Calculations on Rh2Pt in I4/mmm with HSE06 hybrid DFT yield a calculated E_gap of 0.00 eV.
With HSE12s, we obtain for a (11-20) slab of LaYAsSb in R3m (t_film = 6.5 Å) a calculated E_gap of 0.18 eV.
Calculations on a (110) slab of Ta5Pt in C2/m (t_film = 6.3 Å) with DFT (PBEsol) yield a vacuum work function of 3.96 eV.
Calculations on a Pb(Sb) center in Y5Sb3 in P6_3/mcm (1 out of 12) with optB88-vdW yield a N(E) within ~0.4 eV of EF of 0.802 states/eV per atom.